DFT results

NiPt (P-6m2, hexagonal), (11-20) slab, 5.4 Å thick film; AM05 (remark: doubtful: it includes the strain energy of another functional's geometry); surface energy γ 2.61 J m⁻²